First-principles data

Formula	Space group	Case	Functional	Remark	Result
trigonal nickel monoaluminide	No. 164	neutral Al antisite on the Ni site (AlNi) (next to 3 Al and 9 Ni), 54-atom cell	DFT-r2SCAN	-	mean outward shift of the defect site's first shell of neighbours 0.030 Å; largest shift of a host atom 0.134 Å
monoclinic MgZn5SSe5	No. 8	neutral vacancy on the Se sublattice (VSe) (site 5 of 5), 36-atom cell	DFT-r2SCAN	-	mean outward shift of the defect site's first shell of neighbours -0.280 Å; largest shift of a host atom 0.677 Å
Ru2Ni3CuAl6	P4mm	neutral Cu-on-Al antisite (site 1 of 6), 48-atom cell	DFT-r2SCAN	-	mean outward shift of the defect site's first shell of neighbours -0.008 Å; largest shift of a host atom 0.012 Å
monoclinic Mg3Cd2Zn3S8	No. 6	neutral vacancy on the Zn sublattice (VZn) (site 2 of 3), 32-atom cell	DFT-r2SCAN	doubtful: the cell, or its vacuum, may be too small for this result	mean outward shift of the defect site's first shell of neighbours 0.380 Å; largest shift of a host atom 0.976 Å
orthorhombic trivanadium heptoxide	No. 59	neutral vacancy on the vanadium sublattice (v_{V}) (8-fold site), 40-atom cell	r2SCAN+D3(BJ)	doubtful: the result may have an error that comes from the set-up or the analysis	mean outward shift of the defect site's first shell of neighbours 1.079 Å
hexagonal Sc3C2Sb	No. 194	neutral Sb antisite on the Sc site (SbSc) (3-fold site), 36-atom cell	DFT-r2SCAN	-	mean outward shift of the defect site's first shell of neighbours 0.039 Å; largest shift of a host atom 0.279 Å
rhombohedral Ti2AlC	No. 160	neutral vacancy on the Al sublattice (VAl), 64-atom cell	DFT-r2SCAN	-	mean outward shift of the defect site's first shell of neighbours 0.024 Å; largest shift of a host atom 0.126 Å
VTaO4	I-4m2	neutral Ta vacancy, 30-atom cell	DFT-r2SCAN	-	mean outward shift of the defect site's first shell of neighbours 0.210 Å; largest shift of a host atom 0.376 Å
monoclinic BaAg6In6	No. 12	neutral Ba antisite on the In site (BaIn) (site 1 of 3), 26-atom cell	DFT-r2SCAN	-	mean outward shift of the defect site's first shell of neighbours 0.124 Å; largest shift of a host atom 0.246 Å
triclinic Ta3WS6Te2	No. 1	neutral vacancy on the S sublattice (VS) (site 4 of 6), 24-atom cell	rVV10	-	mean outward shift of the defect site's first shell of neighbours -0.148 Å; largest shift of a host atom 0.183 Å
tetragonal RhPd4Cu5	No. 123	neutral Cu antisite on the Pd site (CuPd) (site 1 of 2), 40-atom cell	DFT-r2SCAN	-	mean outward shift of the defect site's first shell of neighbours -0.062 Å; largest shift of a host atom 0.067 Å
triclinic ordered Sn0.0625Ge0.6875Si0.25	No. 1	neutral vacancy on the Ge sublattice (VGe) (site 4 of 11), 32-atom cell	DFT-PBEsol	-	mean outward shift of the defect site's first shell of neighbours -0.263 Å; largest shift of a host atom 0.577 Å